Calculated properties

Compound & Space group & System & Method & Remark & Calculated band gap [eV] & lab value \\
\hline
Zn$_3$Ba$_2$S$_5$ & Cmmm, no. 65 & - & optB88-vdW & - & 0.00 & - \\
RuWNbTi & Pmmm, no. 47 & - & PBEsol & - & 0.00 & - \\
SnAg$_2$Ni$_2$Sb & P4mm, no. 99 & - & LDA & - & 0.00 & - \\
GaPd$_2$Mg & Cmcm, no. 63 & - & LDA (VWN) & - & 0.00 & - \\
Mg$_3$HgSTe$_3$ & C2, no. 5 & in the HgMn$_3$STe$_3$ lattice & M06-2X & - & 3.97 & - \\
ZrPdAl & Imma & - & r2SCAN & - & 0.00 & - \\
Mg$_4$CsAs$_3$ & P4/mmm, no. 123 & - & PBEsol & - & 1.09 & - \\
chalcopyrite copper gallium sulfide & - & under biaxial strain of +1.5% in the (001) plane & r2SCAN & doubtful: two programs disagree under PBEsol & 1.19 & unstrained CuGaS2 (chalcopyrite, I-42d): band gap = 2.43 eV (300 K) \\
Au$_2$Cs$_3$I & Immm, no. 71 & uniaxial ε_[001] = -3%, ε$_⊥$ = 0 & r2SCAN & - & 3.05 & - \\
LaAt$_3$ & Cmcm, no. 63 & - & r2SCAN+D3(BJ) & - & 1.83 & - \\
GaInNa$_2$Se$_4$ & I-4, no. 82 & at a pressure of 1 GPa & PBE0-1/3 & - & 3.87 & - \\
CdZnAt$_4$ & P2/m, no. 10 & - & HISS+SOC & - & 1.47 & - \\
PbGaIO$_6$ & P312, no. 149 & - & GW (G₀W₀@HSE06) & - & 4.46 & - \\
CaSrO$_4$ & C2, no. 5 & +3% equibiaxial strain in (001), other strain components zero & HSE06 & - & 5.01 & - \\
TiGeO$_4$ & Pmma, no. 51 & 2:2 superlattice & evGW0@r2SCAN & - & 4.64 & - \\
D03 triiron aluminide & - & +3.6% equibiaxial strain in (111), other strain components zero & LDA & - & 0.00 & unstrained Fe3Al (Fm-3m): band gap = 0 eV (metallic, no gap) \\